Calculated properties

[r2SCAN] L12 MnPt3 (space group No. 221): N(EF) with SOC = 0.74 per eV per atom, cohesive energy with SOC = 5.16 eV atom⁻¹